At the DFT (PBEsol) level, a tellurium atom occupying a sulfur lattice site (Te_S) in ZrPS (C2/m, no. 12) (1 out of 10) shows a density of states N(E) averaged over approximately E_F ± 0.4 eV of 0.194 states/eV per atom. According to HSE06 hybrid DFT, PdF3 (P321) (remark: doubtful) has a density of states N(E) averaged over approximately E_F ± 0.4 eV of 0.240 states/eV per atom. According to HSE06 hybrid DFT, a (001) slab of CoNi₂ (around 12 Å thick, {111} surface in the parent cubic setting, substitutional Fe on the outermost Ni sites) has a net magnetic moment μ of 1.71 μB per atom. According to DFT (PBEsol), a neutral magnesium monovacancy (V_Mg) (11-fold site) in BaMg₆Zn₄ (P-6m2, no. 187) (33 atoms per supercell) has a density of states N(E) averaged over approximately E_F ± 0.4 eV of 0.455 states/eV per atom. According to r²SCAN+rVV10, an antimony atom occupying a sulfur lattice site (Sb_S) in galena (PbS) (Fm-3m, no. 225) (6.25% Sb doping) has a length of lattice vector a of 5.960 Å and a per-atom volume change ΔV/V_0 of 0.944 %. According to DFT (PBEsol), Ti2Rh3 (I4/mmm) has an atomic volume of 14.4 Å³ per atom. At the DFT-LDA level, a neutral carbon monovacancy (V_C) in Y₄C₂Te (P2₁/m, no. 11) (28 atoms per supercell) shows a density of states N(E) averaged over approximately E_F ± 0.4 eV of 0.616 states/eV per atom. At the r²SCAN+rVV10 level, CoPd2Pt2Ni4 (Imm2) shows a net magnetic moment μ of 0.75 μB per atom. At the DFT (PBEsol) level, NaLiTe (Pnma) shows a formation energy per atom of -0.99 eV/atom. According to vdW-DF-cx, a (100) slab of Fe₂Co₂Ni (I4mm, no. 107) (7.4 Å slab) (remark: doubtful: it includes the strain energy of another functional's geometry) has a specific surface energy of 3.16 J/m2. According to DFT (PBEsol), MoRu₂Ni₂ (I4mm, no. 107) has an atomic volume of 12.6 Å³ per atom. At the HSE06 hybrid DFT level, a nanosheet of RhPCl₂ (remark: doubtful) shows an E_vac − E_VBM of 7.78 eV. According to r²SCAN0, Sn₂SeSO₁₀ (C2, no. 5) (remark: doubtful: it includes the strain energy of another functional's geometry) has a ΔE_mix vs. C2/c SnSO₅ and C2/c SnSeO₅ of 6.232 meV/atom. According to r²SCAN+rVV10, a nanosheet of CdBr₂ (R-3m, no. 166) (4L) has a calculated smallest valence-to-conduction band gap at the same k-point of 3.560 eV. According to r2SCAN meta-GGA, Pt₄Cu₅ (I4/mmm, no. 139) has a density of states N(E) averaged over approximately E_F ± 0.2 eV of 0.692 states/eV per atom. At the r²SCAN+D3(BJ)-ATM+SOC level, a neutral silver monovacancy (V_Ag) (next to 6 Ag, 4 Au and 2 Pt) in PtAuAg₂ (Pmm2, no. 25) (32-atom cell, μ_i = μ_i(pure element)) (remark: doubtful: it includes the strain energy of another functional's geometry) shows a formation enthalpy of 1.13 eV. At the r²SCAN+rVV10 level, Cd₃AsI₃ (Pm, no. 6) shows a calculated max. energy gap near E_F of 1.360 eV and a calculated highest occupied to lowest unoccupied eigenvalue gap of 1.360 eV. According to r2SCAN meta-GGA, a manganese atom occupying a hafnium lattice site (Mn_Hf) in HfCu₂ (I4/mmm, no. 139) (1 out of 9) has a density of states N(E) averaged over approximately E_F ± 0.4 eV of 0.354 states/eV per atom, an electron spin polarization in an energy window around E_F of 3.36 %, a net spin magnetization integrated over the cell of 6.299 μB and a highest spin moment of any atom of 4.121 μB. At the DFT (PBEsol) level, a (11-20) slab of Rb₄PtAs₂ (R-3m, no. 166) (5.8 Å slab) shows a specific surface energy of 0.21 J/m2. According to r2SCAN meta-GGA, Ti substituting for V in Zn3V2O8 (Cmce) (1 in 4) has a substitution energy of 0.74 eV. According to r2SCAN meta-GGA, S substituting for O (site 5 of 5) in PbZrO3 (Pbam) (1 in 24) (remark: doubtful: the cell isn't fully relaxed) has a substitution energy of 2.99 eV. At the r2SCAN meta-GGA level, Sc₄AlInSe₂ (P2/m, no. 10) shows a density of states N(E) averaged over approximately E_F ± 0.4 eV of 0.430 states/eV per atom and a ΔE_mix vs. R-3m Sc₂InSe and R-3m Sc₂AlSe of 6.913 meV/atom. At the r2SCAN meta-GGA level, a (100) slab of Pt₂Ag₅ (C2/m, no. 12) (8.9 Å slab) shows an average nearest-neighbor distance of 2.749 Å, a slab thickness between the outermost nuclei of 7.920 Å and a min. internuclear distance of 2.686 Å. According to PBEsol+SOC, the (110) surface of GdCrO4 (I41/amd) (5.1 Å film) has a density of states N(E) averaged over approximately E_F ± 0.2 eV of 0.560 states/eV per atom, a highest spin moment of any atom of 6.755 μB and a largest orbital moment magnitude on any atom of 0.018 μB.